Task: estimate the HSEsol result for AuLi2Zn (F-43m).
Answer: computed band-gap energy 0.00 eV

Task: estimate the PET-OMat-S (machine-learned potential) result for WRh6Sn (P4/mmm).
Answer: formation energy from the elements -0.31 eV per atom